[MACE-MPA-0 (machine-learned potential)] Zr2IrCo (space group Cmcm, #63): compression modulus = 143 GPa
[DFT (PBEsol)] CaCo6Sb4 (space group P-6m2), neutral Co vacancy (10-fold site), 33-atom cell, from the pure elements: defect formation energy = -0.04 eV